Within RPBE, diffusive transport of gold in the bulk of rhodium (remark: the same calculation in r2SCAN missed its lab check) is found to have an Em(Au_Rh–V_Rh) of 1.74 eV.